DFT results

compound, symmetry, functional, total magnetic moment per atom [μ_B/atom]
bismuth molybdenum oxide (BiMoO3), "R3c, No. 161", r2SCAN+rVV10, 0.00
Sb2Po2Se, "R-3m, No. 166", rev-vdW-DF2, 0.00
platinum scandium sulfide (PtSc2S4), "Cmmm, No. 65", r2SCAN+rVV10, 0.00
BiTi2O5, P4/mmm, r2SCAN+U+rVV10, 0.00
HfTiMn3SiH3, R3m, GGA-PBEsol, 0.00
BeSi2Sb2, "I41/amd, No. 141", r2SCAN+rVV10, 0.00
NiPdGe, P4/nmm, r²SCAN, 0.00
titanium iron silicide (Ti2Fe3Si), "P63/mmc, No. 194", r²SCAN, 0.67
barium copper oxide (BaCu3O4), "Cmmm, No. 65", r²SCAN, 0.00
TaFeAl2, Cmcm, r²SCAN, 0.00
manganese tantalum nitride (MnTa5N3), "Cm, No. 8", r²SCAN, 0.00
MgSi5, Pbcm, r²SCAN, 0.00